DFT results

Q: What does PBE+D3(BJ) give for a 2D sheet of HfZrSe<sub>4</sub> in C2/m (2-layer stack)?
A: The average nearest-neighbour interatomic distance is 2.673 Å, the thickness d from the bottommost to the topmost atom is 9.266 Å and the mean interlayer spacing ⟨d⟩ is 6.079 Å.

Task: estimate the GGA-PBE result for the (11-20) face of PtCuAl<sub>3</sub> in P3m1 (6.4 Å thick layer).
Answer: average nearest-neighbour interatomic distance 2.502 Å, slab thickness d between the centres of the outermost atoms 4.426 Å and minimum interatomic distance 2.463 Å

Task: estimate the GGA-PBE result for the (0001) face of K<sub>2</sub>O (potassium oxide) in P-3 (9.1 Å thick layer).
Answer: average nearest-neighbour interatomic distance 2.629 Å, slab thickness d between the centres of the outermost atoms 8.950 Å and minimum interatomic distance 2.627 Å

Task: estimate the PBE+D3(BJ) result for a 2D sheet of CdCl<sub>2</sub> (cadmium chloride) in R-3m (1-layer).
Answer: average nearest-neighbour interatomic distance 2.652 Å, thickness d from the bottommost to the topmost atom 2.920 Å and lattice parameter along the a axis 3.834 Å

Q: What does GGA-PBEsol give for the (11-20) face of ScGaAlN<sub>3</sub> in P3m1 (4.8 Å thick layer)?
A: The average nearest-neighbour interatomic distance is 1.882 Å, the slab thickness d between the centres of the outermost atoms is 3.486 Å and the minimum interatomic distance is 1.803 Å.

Q: What does GGA-PBEsol give for the (001) surface of B20 MnSi in P213 (6.7 Å film)?
A: The average nearest-neighbour interatomic distance is 2.324 Å, the slab thickness d between the centres of the outermost atoms is 5.263 Å and the minimum interatomic distance is 2.304 Å.

Q: What does GGA-PBEsol give for the (001) surface of rock-salt ScSe in Fm-3m (10.8 Å film)?
A: The average nearest-neighbour interatomic distance is 2.682 Å, the slab thickness d between the centres of the outermost atoms is 8.768 Å and the minimum interatomic distance is 2.637 Å.

Q: What does r²SCAN give for the (010) face of TaW in P2/m (6.8 Å thick layer)?
A: The average nearest-neighbour interatomic distance is 2.722 Å, the slab thickness d between the centres of the outermost atoms is 4.591 Å and the minimum interatomic distance is 2.690 Å.

Task: estimate the GGA-PBEsol result for the (100) face of Pb<sub>4</sub>SnSe<sub>5</sub> in I4/mmm (4.3 Å thick layer).
Answer: average nearest-neighbour interatomic distance 2.803 Å, slab thickness d between the centres of the outermost atoms 2.321 Å and minimum interatomic distance 2.764 Å

Q: What does GGA-PBE give for a (010)-oriented film of Ga<sub>2</sub>AlP<sub>3</sub> (~12 Å thick ({110} of the parent cubic lattice), outermost P replaced by Sb)?
A: The average nearest-neighbour interatomic distance is 2.396 Å, the thickness d from the bottommost to the topmost atom is 10.97 Å and the minimum distance d<sub>min</sub> from a substitution site to any atom in the rest of the slab is 2.569 Å.

Task: estimate the GGA-PBE result for the (100) surface of MnGaGe in P4/nmm (7.9 Å film).
Answer: average nearest-neighbour interatomic distance 2.505 Å, slab thickness d between the centres of the outermost atoms 6.382 Å and minimum interatomic distance 2.465 Å

Task: estimate the GGA-PBE result for LiNO2(110) surface in Imm2, no. 44 (13.9 Å film).
Answer: average nearest-neighbour interatomic distance 1.504 Å, slab thickness d between the centres of the outermost atoms 12.22 Å and minimum interatomic distance 1.258 Å

Task: estimate the GGA-PBEsol result for the (11-20) face of PTaC<sub>2</sub> in R3m (15.2 Å thick layer) (remark: doubtful: the cells may differ in a second way, such as a distortion that only some of them made, so their differences needn't come from the stated change).
Answer: average nearest-neighbour interatomic distance 1.858 Å and minimum interatomic distance 1.738 Å

Q: What does GGA-PBE give for the (010) face of HgZn<sub>3</sub>S<sub>4</sub> in Cm (9.8 Å thick layer)?
A: The average nearest-neighbour interatomic distance is 2.343 Å, the slab thickness d between the centres of the outermost atoms is 8.488 Å and the minimum interatomic distance is 2.266 Å.

Q: What does GGA-PBEsol give for the (11-20) face of In<sub>2</sub>NP in P3m1 (5.7 Å thick layer)?
A: The average nearest-neighbour interatomic distance is 2.208 Å, the slab thickness d between the centres of the outermost atoms is 4.667 Å and the minimum interatomic distance is 2.064 Å.

Task: estimate the PBE+D3(BJ) result for a 2D sheet of tetragonal bismuth oxychloride (2-layer stack).
Answer: average nearest-neighbour interatomic distance 2.573 Å, thickness d from the bottommost to the topmost atom 12.78 Å and mean interlayer spacing ⟨d⟩ 7.445 Å

Q: What does PBE+D3(BJ) give for a 2D sheet of In<sub>6</sub>Se<sub>5</sub>S in Cm (2-layer stack)?
A: The average nearest-neighbour interatomic distance is 2.624 Å, the thickness d from the bottommost to the topmost atom is 13.71 Å and the mean interlayer spacing ⟨d⟩ is 8.294 Å.

Q: What does r²SCAN give for the (11-20) face of Ca<sub>3</sub>S<sub>2</sub>Se in P-6m2 (6.0 Å thick layer)?
A: The average nearest-neighbour interatomic distance is 2.721 Å, the slab thickness d between the centres of the outermost atoms is 4.348 Å and the minimum interatomic distance is 2.634 Å.

Q: What does GGA-PBEsol give for a sheet of Ge4S5Se3?
A: The average nearest-neighbour interatomic distance is 2.432 Å, the thickness d from the bottommost to the topmost atom is 3.170 Å, the lattice parameter along the a axis is 3.468 Å, the b-axis length is 11.92 Å and the average distance from Ge to its 6 nearest neighbors is 2.460 Å.

Task: estimate the GGA-PBEsol result for the (11-20) face of VBGe<sub>2</sub> in P3m1 (5.4 Å thick layer).
Answer: average nearest-neighbour interatomic distance 2.066 Å, slab thickness d between the centres of the outermost atoms 4.235 Å and minimum interatomic distance 1.734 Å

Task: estimate the GGA-PBEsol result for the (11-20) surface of HfZr3 in P-6m2 (4.8 Å film).
Answer: average nearest-neighbour interatomic distance 2.975 Å, slab thickness d between the centres of the outermost atoms 2.998 Å and minimum interatomic distance 2.917 Å

Q: What does GGA-PBE give for the (11-20) face of AlB2-type vanadium diboride (6.0 Å thick layer)?
A: The average nearest-neighbour interatomic distance is 1.894 Å, the slab thickness d between the centres of the outermost atoms is 4.539 Å and the minimum interatomic distance is 1.689 Å.

Task: estimate the rev-vdW-DF2 result for a 2D sheet of GeSb<sub>2</sub>STe<sub>3</sub> in R3m (1-layer).
Answer: average nearest-neighbour interatomic distance 2.888 Å, thickness d from the bottommost to the topmost atom 10.61 Å and lattice parameter along the a axis 4.153 Å

Q: What does GGA-PBEsol give for a (0001)-oriented film of Zr<sub>3</sub>CN (roughly 10 Å in thickness, outermost C sites occupied by B)?
A: The average nearest-neighbour interatomic distance is 2.226 Å, the thickness d from the bottommost to the topmost atom is 9.674 Å and the minimum distance d<sub>min</sub> from a substitution site to any atom in the rest of the slab is 2.246 Å.